DFT results

crystal	case	theory	remark	O 1s core-level binding energy shift relative to the O average in the defect-free film [eV]
InGaZnO4 in the amorphous state	O atom (neighbours Zn at 1.94 Å (which has 4 O), In at 2.14 Å (5 O), In at 2.14 Å (5 O), In at 2.34 Å (7 O)), melt-quench model no. 7, without defects	r2SCAN ΔSCF	not checked against measurements; a learned potential made the glass	-0.26